compound	space group	system	functional	unit-cell parameter a [angstrom]	lattice parameter b [angstrom]	unit cell dimension c [angstrom]	calculated density [g/cm^3]	mean nearest-neighbor separation [angstrom]	shortest Rh–X distance (X in the first shell) [angstrom]
RuRh	P2/m, monoclinic	+0.75% biaxial strain in the (010) plane	PBE	6.447	2.710	6.461	12.05	2.645	2.663